Calculated properties

## Mg3CdZn2Te6 [P3m1]
PBE0@PBE results
computed band gap: 2.65 eV

## Ga2B3N3P2 [Cm, monoclinic], at 5 GPa
WC results
electron effective mass: 0.40 m_e